Simulation summary

compound	space group	case	theory	remark	surface energy [J/m^2]
NbTiP2	Imm2	(100) face, 6.6 Å thick film	rev-vdW-DF2	doubtful: it includes the strain energy of another functional's geometry	2.61
W2Cr5	C2/m	(110) surface, 12.0 Å film	PBEsol	doubtful	3.70
Al2RhLi	Fm-3m	(110) face, 8.5 Å thick film	PET-MAD-S 1.6 (machine-learned potential)	-	1.38
Sc2YLaO6	Cm	(010) face, 3.4 Å thick film	MACE-MPA-0 (machine-learned potential)	-	0.93